First-principles data

r2SCAN gives Li5RhO5 (space group C2/m) a largest on-site spin moment (sphere-integrated) of 0.95 μB.